First-principles data

According to r²SCAN with HSE06 band edges, a Ga-on-Sc antisite (GaSc) in cubic scandium gallium oxide Sc₃Ga₅O₁₂ (space group Ia3̄d, #230) has a luminescence band width at 300 K for capture of a hole by the defect with charge -2 of 0.69 eV.
According to hybrid DFT (HSE06), the monoclinic S₂SeZr(101) surface (space group P2₁/m, #11) (S termination above Se, from the bulk band edges) has an ionization energy of 5.68 eV.
At the DFT (r2SCAN) level, the double perovskite Ca₃O₆W(101̄) surface (O termination above O, O and Ca) shows a height of occupied surface states above the valence-band maximum (VBM) of 1.03 eV and an isotropic part of the surface stress tensor (positive for tension) of 2.6 N/m.
According to DFT (r2SCAN), the monoclinic barium ruthenium fluoride Ba₂RuF₈(110) surface (space group C2/m, #12) (F termination above Ba) has an isotropic part of the surface stress tensor (positive for tension) of 1.1 N/m.
According to DFT (r2SCAN), the monoclinic Sc-Co-Cu compound Sc₈CoCu₂(001) surface (space group C2/m, #12) (Sc termination above Sc and Cu) has a work function of 3.38 eV.
According to r²SCAN with HSE06 band edges, a substitutional Zr impurity at the Y site (ZrY) in monoclinic C₃N₆Y₂ (space group C2/m, #12) (remark: further charges may be stable) has a 0–0 transition energy for hole capture starting from charge state 0 of 2.59 eV, a relaxation energy for hole capture in charge state 0 of 0.37 eV, an avg. phonon energy (h⁺ capture at q = 0) of 106 meV, a lower bound on the Huang–Rhys factor S for hole capture in charge state 0 of 3.5, a classical energy barrier for hole capture by multiphonon emission at charge 0 of 3.29 eV and a PL band maximum ħω_max for radiative capture of a VBM hole in charge state 0 of 2.22 eV.
At the r²SCAN+U level, the alpha-MnO₄S(110) surface (O termination above S and 2 O, from the bulk band edges) shows an ionization energy of 9.33 eV.
At the hybrid DFT (HSE06) level, the random-alloy phase of CaₓSr₁₋ₓO (x = 0.631) (space group Fm3̄m, #225) shows a theoretical E_g^SOC of 5.05 eV, a theoretical smallest direct gap of 5.30 eV and a theoretical bowing constant of the band gap of 0.24 eV.
According to r²SCAN+rVV10, the orthorhombic La₅P₂Si₂(110) surface (space group Cmce, #64) (La termination above Si) has a work function of 2.88 eV.
According to r²SCAN with HSE06 band edges, a vacant Se site (VSe) in cubic zinc beryllium selenide ZnBe₃Se₄ (space group P4̄3m, #215) (remark: further charges may be stable) has a zero-phonon line for electron capture in charge state +2 of 1.97 eV, a structural relaxation energy after a defect of charge +2 captures an electron of 0.74 eV, a mean phonon energy E_ph for capture of an electron by the +2 charge state of 21 meV, a Huang–Rhys factor (lower bound) for electron capture in the +2 charge state of 34.6, a classical electron capture barrier for charge state +2 of 0.51 eV and a free-to-bound emission peak (radiative electron capture, initial q = +2) of 1.23 eV.
At the DFT (r2SCAN) level, S migration by the interstitial mechanism in InP (zinc-blende, charge 0) shows a 3D migration barrier of 0.91 eV.
According to DFT (r2SCAN), the tetragonal hafnium germanide Hf₂Ge(101) surface (space group I4/mcm, #140) (Hf termination above Ge) has a surface energy σ of 2.12 J/m².
According to DFT (r2SCAN), interstitial O in hexagonal La2O3 (space group P-3m1) (remark: the host may rearrange around O_i(+2)) has a metastable (2+/+) double donor level above the valence band of 0.08 eV.
According to r²SCAN with HSE06 band edges, Ge on N's site in Sr7GeN6 (space group Pbcn) (site 8d at 0.04 0.4 0.36, in equilibrium with the phases into which the crystal would decompose) (remark: further charges may be stable) has a ΔH_f (E_F = E_VBM + E_g/2) of 2.55 eV.
According to hybrid DFT (HSE06), the monoclinic CdCu₂S₂SiTe₂(100) surface (space group C2, #5) (half a layer of Cu termination above Te, from the bulk band edges) has an ionization energy of 5.08 eV.
At the hybrid DFT (HSE06) level, the tetragonal CsF₇Rb₂Si(100) surface (space group P4/mbm, #127) (Rb termination above F, from the bulk band edges) shows an ionization energy of 6.96 eV.
According to DD-RSH-CAM, a vacant Be site (VBe) in monoclinic As₃Be₂PSn₂ (space group C2, #5) has a (2+/+) double donor level above the valence band of 0.44 eV, a (2+/+) double donor level below the conduction band of 0.94 eV, a (−/2−) double acceptor level above the valence band of 0.54 eV and a (−/2−) double acceptor level below the conduction band of 0.84 eV.
At the DFT (r2SCAN) level, the hexagonal scandium manganese antimonide Sc₆MnSb₂(112̄0) surface (space group P6̄2m, #189) (Sc termination above 2 Sc) shows a work function of 2.98 eV.
According to DFT (r2SCAN), the (100) surface of Ag2CdSiSe2S2 (space group C2) (ending in half a plane of Ag over Se) has an isotropic part of the surface stress tensor (positive for tension) of -0.1 N/m.
At the hybrid DFT (HSE06) level, Ga migration by the interstitial mechanism in ZnSe (space group F-43m) (zinc-blende, charge +3) shows a 3D migration barrier of 1.97 eV.
According to r²SCAN with HSE06 band edges, S vacancy in KTaS5 (space group P21/c) (site 4e at 0.2 0.22 0.81, in the growth that favours it most) (remark: further charges may be stable) has a formation energy at the VBM for charge state 0 of 0.35 eV.
At the DFT (r2SCAN) level, the hexagonal Sm-Mg-Pd compound SmMgPd(0001) surface (space group P6̄2m, #189) (Sm₃Pd termination above Mg₃Pd₂) shows a work function of 3.05 eV.
At the r²SCAN with HSE06 band edges level, a vacant O site (VO) in triclinic strontium hafnium tin oxide Sr₄Hf₃SnO₁₂ (space group P1̄, #2) (site multiplicity 2, Wyckoff letter i, coordinates 0.43, 0.51, 0.75) (remark: further charges may be stable) shows a no. of unpaired electrons for defect charge +2 of 0.00, a no. of unpaired electrons for defect charge +1 of 1 and a no. of unpaired electrons for defect charge 0 of 0.00.
According to r²SCAN+rVV10 with HSE06 band edges, a substitutional P impurity at the Se site (PSe) in monoclinic hafnium selenide HfSe₃ (space group P2₁/m, #11) (2e site at (0.61, 0.25, 0.83), most favorable growth conditions for the defect) has a ΔH_f (E_F = E_VBM + E_g/2) of 1.56 eV.
According to r²SCAN with HSE06 band edges, a substitutional Cl impurity at the O site (ClO) in triclinic bismuth gallium oxide Bi₂₅GaO₃₉ (space group P1, #1) (site at 0.16 1.0 0.71, multiplicity 1, Wyckoff letter a) has a 0–0 transition energy for hole capture starting from charge state -1 of 2.60 eV, a relaxation energy for hole capture in charge state -1 of 0.68 eV, an avg. phonon energy (h⁺ capture at q = -1) of 41 meV, a lower bound on the Huang–Rhys factor S for hole capture in charge state -1 of 16.6, a classical energy barrier for hole capture by multiphonon emission at charge -1 of 1.35 eV and a PL band maximum ħω_max for radiative capture of a VBM hole in charge state -1 of 1.92 eV.
At the r²SCAN with HSE06 band edges level, a substitutional Al impurity at the Mg site (AlMg) in trigonal Mg₄O₉Sb₂ (space group P3̄c1, #165) (Wyckoff 4d, x = 1/3, y = 2/3, z = 0.02, chemical potentials most favourable to this defect) (remark: further charges may be stable) shows a formation energy at the VBM for charge state +1 of -2.44 eV.
At the hybrid DFT (HSE06) level, the (101) surface of HfTi2Ni4Sb4 (space group I-42m) (ending in Ni over TiSb, from the bulk band edges) shows an electron affinity (EA) of 3.79 eV.
According to DFT (r2SCAN), the (001) surface of Ca3Ru2O7 (space group P2/c) (ending in O (out of CaO) over Ca (out of CaO), O, RuO, CaO, RuO, O, CaO, CaO and O) has a sphere-integrated magnetisation of the outermost ruthenium atoms of 1.18 μ_B.
At the PBE0 level, a Sr–H defect pair (Sr_Hf–Hᵢ) in o-HfO₂ (space group Pca2₁, #29) shows a binding energy of the complex (> 0 is attractive) for (Sr_Hf-Hᵢ)[−] from Sr_Hf[2−] + Hᵢ[+] of 0.52 eV and a binding energy of the complex (> 0 is attractive) for (Sr_Hf-Hᵢ)[3−] from Sr_Hf[2−] + Hᵢ[−] of 0.36 eV.
According to hybrid DFT (HSE06), a Se-on-Cd antisite (SeCd) in rhombohedral magnesium cadmium selenide MgCdSe₂ (space group R3m, #160) has a (2+/+) double donor level above the valence band of 0.28 eV, a (2+/+) double donor level below the conduction band of 2.03 eV, a (+/0) donor level above the valence band of 0.58 eV, a (+/0) donor level below the conduction band of 1.73 eV, a (0/2−) transition level above the valence band of 1.83 eV and a (0/2−) transition level below the conduction band of 0.47 eV.
At the hybrid DFT (HSE06) level, In2ZrF6 (space group P-3m1) shows a theoretical monolayer energy gap of 4.76 eV.
According to DFT (r2SCAN), the delta-Al₃Ni₂(101̄0) surface (space group P3̄m1, #164) (half a layer of Al termination above NiAl) has an isotropic part of the surface stress tensor (positive for tension) of 1.1 N/m.